{"formula": "VTi2B2", "sg": "P4/mbm, #127", "xc": "r2SCAN", "E_form [eV atom⁻¹]": -0.68}
{"formula": "AuAg4In", "sg": "P3m1", "xc": "PBEsol", "E_form [eV atom⁻¹]": 0.02}